Calculated properties

According to r2SCAN+rVV10, the reaction Ge2H6(g) → GeH3* + GeH3* (dissociative adsorption) at neighbouring atoms of two dimers in one row (bare Si and bare Si) on Si(001)-(2×1) with all other surface sites capped by H (2.36 nm² slab cell) has a TS bond distance Ge-Si, shorter of the two bonds formed in the reaction of 2.83 Å, a TS bond distance Ge-Si, longer of the two bonds formed in the reaction of 3.05 Å, a R(Ge-Ge) in the transition-state geometry, bond broken of 2.52 Å and a minimum possible magnitude of the imaginary frequency at the saddle point of 104 cm^-1.